DFT results

YIn<sub>7</sub> in Fm-3m, Cd<sub>In</sub> (next to 10 In and 2 Y), 1 of 28 replaced / r²SCAN+SOC / substitution energy 0.14 eV
ZnInPS in R3m, Ga<sub>Zn</sub>, 1 of 7 replaced / r2SCAN / substitution energy 1.29 eV